When Sn3CdZnO8 (space group Cm, #8) ([010] axis strained uniaxially by +1.5%) is calculated with PET-MAD-S 1.6 (machine-learned potential), the volume is 13.1 A^3/atom.

When AgZnCsSe2 (space group Cmme, #67) is calculated with PBEsol, the E_form is -0.71 eV atom⁻¹.

When RhCo (space group Amm2, #38) (constrained to the FeCo lattice) is calculated with HSE12 (remark: doubtful: it relaxed to a cell whose proportions differ from the given one's by over 8%), the total magnetic moment per atom is 1.65 Bohr magnetons per atom.

When MoW3S5Se3 (space group P3m1, #156) ([11-20] axis strained uniaxially by -0.8%) is calculated with r²SCAN+D3(BJ), the lowest optical phonon frequency at Γ (imaginary shown as negative) is 16.66 1/cm.